Computed values

According to rev-vdW-DF2//r²SCAN+rVV10, BuOH adsorbed on amorphous SiO2 with 2.1 OSiMe3 and 2.1 OH per nm² (coverage 0.69 per nm², intact) (remark: not checked against measurements; distant slab atoms move, so it may depend on the cell's size; one small patch, and a learned potential made the glass; the surface is metastable, as it has a lower form) has an energy of adsorption, negative when adsorption is favorable of -0.84 eV.